| formula | symmetry | system | theory | result |
|---|---|---|---|---|
| hexagonal Al3Ti2MgSc | P-6m2, hexagonal | - | r2SCAN | volume per atom 18.1 Å3/atom |
| hexagonal Mo3As4 | P6_3/m, hexagonal | H(i) defect | r2SCAN+rVV10 | interstitial hydrogen binding energy -0.44 eV; relaxation volume Ω_rel of an interstitial hydrogen atom -0.8 Å^3; H-induced change in net cell magnetic moment (one atom added) 0.00 μB |